Crystal, Symmetry, Theory, Bulk modulus [GPa], expt.
SnGeSi8C10, R3m, PBEsol, 206, -
ZnTe, F-43m, WC, 51, bulk modulus 50.9 GPa
TaRu3, Pm-3m, PW91, 287, -
HfSi2GeO8, P-1, PBEsol, 255, -
ScZnAlO4, R3m, MACE-MPA-0 (machine-learned potential), 171, -
Ga3Al3P5As, P3m1, PET-OMat-S+D3(BJ) (machine-learned potential), 82, -
Ta3TiC4, Pm-3m, PBEsol, 329, -
InGaAs2, P3m1, LDA, 64, -